DFT results

- intermetallic FeCo7Pd4 (P3m1), cobalt-site zinc (site 1 of 7), 14.3% Zn: hybrid DFT (HSE06) DOS near EF (about ±0.4 eV) 0.348 states/eV per atom, spin polarisation in the vicinity of the Fermi level -33.17 %, total spin moment per cell 16.38 Bohr magnetons, maximum local spin moment 3.300 Bohr magnetons
- ScHf2Pt2 (P4/mbm), Ti substituting for Sc, 1 in 6: hybrid DFT (HSE06) DOS near EF (about ±0.4 eV) 0.644 states/eV per atom
- La2H5 (lanthanum hydride) (I4_1/amd), neutral carbon interstitial, 28-atom cell: DFT (r2SCAN) DOS near EF (about ±0.4 eV) 0.023 states/eV per atom
- Pd5Au2Te (palladium gold telluride) (C2/m), palladium-site copper (next to 8 Pd and 4 Te), 1 in 20: DFT (r2SCAN) DOS near EF (about ±0.4 eV) 0.533 states/eV per atom